Calculated properties

We ran PBEsol on Ga4P3As in P3m1 (+0.5% biaxial strain in the (11-20) plane) (remark: without LO-TO splitting) and found that its highest zone-center phonon is 370 cm⁻¹.
We ran r2SCAN+D3(BJ)-ATM on SnTi$_{2}$S$_{2}$Se$_{4}$ in #156 and found that its density of states within about 0.2 eV of the Fermi level is 0.106 states/eV per atom.